- 3C-SiC in F$\bar{4}$3m, Mn-on-C substitution, Q = +2 e, N$_{unpaired}$ = 3, Mn shifted off the lattice site (quasi-interstitial with adjacent vacancy), free-carrier scattering omitted, N$_{defect}$ = 1 x 10^20 cm^-3: r²SCAN + T-matrix and Boltzmann transport (remark: this method missed its lab check on dopants that give free carriers; the defect's scattering is probably a little low; leaves out scattering by the defect's spin or reorientation; may not be converged in the phonon mesh) lattice thermal conductivity at 300 K (with only the defect's force-constant change) 203 W/(m K)